Simulation summary

| formula | space group | method | ρ_calc [g/cm^3] | signed distance to the hull of all other phases (positive above) [meV/atom] | cohesive energy per atom [eV per atom] |
|---|---|---|---|---|---|
| TiVO3 | R-3 | DFT-r2SCAN | 4.74 | -29 | 6.56 |